Simulation summary

[DFT-PBEsol] Zn2SbBr (No. 122) (remark: doubtful): orientationally averaged effective hole mass (harmonic average) = 0.677 m0
[SevenNet-0 (machine-learned potential)] In2GaN3 (Pm): bulk elastic modulus = 127 GPa
[DFT-PBEsol] Cu2ZnGeSe2STe (No. 1): mean atomic volume = 21.7 Å³ per atom
[HISS] BaTiAs2S8 (No. 147): calculated Eg = 1.70 eV
[r2SCAN+rVV10+SOC] Mg2HgZnSeTe3 (No. 8) (remark: doubtful: it includes the strain energy of another functional's geometry): alloy formation enthalpy from the Cm parent compounds Mg3ZnSeTe3 and Hg3ZnSeTe3 = 21.82 meV per atom
[HSE06+D3] germanium dioxide (GeO2) (No. 72), at 6 GPa: softest optical mode frequency at q = 0 (negative if unstable) = 156.4 1/cm
[BEEF-vdW] ScNbO4 (I41/a): mean atomic volume = 11.4 Å³ per atom
[rev-vdW-DF2] CdInGaSnAs4 (No. 82): Voigt–Reuss–Hill shear modulus = 14.35 GPa, isotropic Young's modulus in the Voigt–Reuss–Hill (VRH) scheme = 39.34 GPa, highest Γ-point phonon frequency of the simulation cell = 227.5 1/cm, alloy formation enthalpy from the I-42m parent compounds CdIn2SnAs4 and CdGa2SnAs4 = -2.281 meV per atom, Hill-averaged Poisson ratio = 0.371, longitudinal acoustic velocity (polycrystalline average) = 3.641 km/s
[DFT (r2SCAN)] SrLiO2 (P4/mmm): mean atomic volume = 13.2 Å³ per atom
[hybrid DFT (HSE06)] Nb3Pd (No. 223): formation energy per atom = -0.21 eV/atom
[DFT (r2SCAN)] Fr2Cs3HBr4 (No. 8): Fr–neighbour distance averaged over the 6 closest atoms = 3.644 angstrom, Cs–neighbour distance averaged over the 6 closest atoms = 3.614 angstrom
[SevenNet-0 (machine-learned potential)] BaAuIn2Ge (I4mm): formation energy per atom = -0.50 eV/atom
[HSE12] Mg3Hg2Se5 (No. 160), on the lattice of Cd3Hg2Se5: calculated Eg = 1.45 eV
[hybrid DFT (HSE06)] SrPtCu (No. 187), on the lattice of SrPtZn: density of electronic states g(E) within roughly 0.2 eV on either side of the Fermi level = 0.277 states/eV per atom, average band velocity magnitude at EF = 9.053 10⁵ m/s
[SevenNet-l3i5 (machine-learned potential)] CdRuF6 (No. 148): bulk elastic modulus = 18 GPa
[SOGGA] Sc4AgAl3 (Pmmm): formation energy per atom = -0.41 eV/atom
[B1WC] MoSTe (No. 160), +2% biaxial strain in the (0001) plane, other dimensions held: calculated smallest valence-to-conduction band gap at the same k-point = 1.940 eV
[DD-r2SCANH] In3Al2N5 (No. 119): calculated smallest valence-to-conduction band gap at the same k-point = 1.830 eV; vs measured: Al0.40In0.60N (alloy, P63mc): optical gap 2.3 eV (film, 298 K, apparent gap, high residual carrier concentration, optical transmittance)
[DFT-PBEsol] ScAuO2 (No. 166): formation energy per atom = -2.28 eV/atom
[DFT (LDA)] AgTlSe2 (I-42d), on the lattice of AgInSe2: calculated Eg = 0.00 eV; vs measured: unstrained AgTlSe2 (phase not stated): band gap 0.72 eV
[DFT-PBEsol] Rb3Li2I5 (No. 71): electron effective mass = 0.29 m0
[mTASK] Sr2LaBiO6 (No. 148): electron effective mass = 0.64 m0
[DFT-PBEsol] Li4AuCl3 (Pm-3m): mean atomic volume = 17.1 Å³ per atom
[TM] Y2ScAl6 (P6/mmm): formation energy per atom = -0.49 eV/atom